DFT results

formula & symmetry & case & theory & remark & largest atomic spin magnetic moment [μB] \\
\hline
Cl4 Cs2 F2 Mn1 & I4/mmm, #139 & (100) slab, 13.8 Å film & GGA-PBEsol & - & 2.522 \\
Bi2 Mn1 O6 Pd1 & R3, #146 & Fe-on-Mn substitution (Fe_Mn), 1 in 4 & GGA-PBEsol & not the ground state & 2.194 \\
Cr1 Cu1 In1 S4 & Imma, #74 & - & HISS & - & 2.930 \\
N1 Np2 Sb1 & R-3m, #166 & (11-20) slab, 6.7 Å film & DFT-LDA & doubtful: the result may have an error that comes from the set-up or the analysis & 2.944 \\
Cl1 Er1 S1 & Pmmn, #59 & - & rVV10 & - & 2.829 \\
AlZn15S10Te6 & P1 & - & MS-B86bl & doubtful & 0.015 \\
Mn1 Pd1 Te4 & - & (010)-cut slab, about 8 Å thick ({11-20} on the underlying hexagonal axes), with Fe for the outermost Mn & HSE12s & - & 4.099 \\
Al1 Fe2 Mn1 & I4/mmm, #139 & - & mBEEF & - & 2.505 \\
Bi1 F6 Ni1 & R-3, #148 & Pb-on-Bi substitution (Pb_Bi), 1 in 4 & r²SCAN & - & 1.245 \\
arsenopyrite-type FeAsSe & - & (110) slab, 11.8 Å film & r2SCAN+rVV10 & - & 2.780 \\
Bi1 Br1 Mn1 Se2 & Pnma, #62 & (001) slab, 12.7 Å film & r2SCAN+rVV10 & not the ground state & 4.561 \\
Cu2CrS4 & - & neutral Cu vacancy in a sheet, 28-atom cell & vdW-DF2 & - & 0.115 \\
Ba2VO4 & I4/mmm & - & MS0 & - & 0.979 \\
Ca1 Mn1 O6 Si2 & C2/c, #15 & - & PBEsol+U & not the ground state & 4.652 \\
MnTe & I-4m2 & Sb substituting for Te, 1 in 16 & TASK & - & 4.455 \\
Pt4 S3 Se7 V1 & Cm, #8 & 2D sheet, 1 layer & rVV10 & - & 1.163 \\
Ba2 O6 Pr1 Sb1 & R-3, #148 & (10-10) slab, 3.5 Å film & SCAN+rVV10 & - & 1.528 \\
Cr1 F6 In1 Sc1 & C2, #5 & (100) slab, 11.6 Å film & HSE & - & 3.281 \\
Ag2 Ba1 Cu1 F8 & I-4, #82 & neutral Cu interstitial (Cu_i), 24-atom cell & r²SCAN & - & 0.808 \\
Cl3 F1 Rb2 V1 & Immm, #71 & (100) slab, 8.4 Å film & HISS & not the ground state; doubtful: the run may have ended in a false, metastable or unconverged electronic or spin state & 2.382 \\
AmOCl (americium oxychloride) & P4/nmm, #129 & (100) slab, 5.9 Å film & r²SCAN & - & 6.063 \\
Fe3 Mn1 Se4 & P-42m, #111 & - & HSE & - & 3.847 \\
Mn1 Ni1 O7 V2 & C2, #5 & - & PBEsol+U & not the ground state & 4.526 \\
VSn3SSe7 & Pm & sheet, 1 layer & HSE06+D3(BJ) & - & 1.493 \\